First-principles data

tetragonal strontium palladium arsenide SrPd2As2 (I4/mmm, no. 139) (relaxed using the r2SCAN functional) was studied in HSE06 + Boltzmann transport with a constant mean free path (remark: the same calculation in r2SCAN missed its lab check; a component's sign depends on the scattering that is assumed), where its low-field Hall coefficient R0 for H ∥ a at T = 295 K equals -0.343 ×10⁻¹⁰ m³/C, its 295 K low-field ordinary Hall coefficient (B along c, electrons negative, holes positive) equals -0.639 ×10⁻¹⁰ m³/C and its ordinary Hall coefficient R0 in the weak-field limit at 295 K, averaged over directions (negative for electron-like carriers) equals -0.441 ×10⁻¹⁰ m³/C. Within HSE06-D3//r²SCAN+rVV10, HexSH adsorbed on β-Si3N4(0001) with 6.0 F and 6.0 NH per nm² (coverage 0.67 per nm², intact) (remark: not checked against measurements) is found to have an adsorbate binding energy Eb (more negative = stronger binding) of -0.72 eV.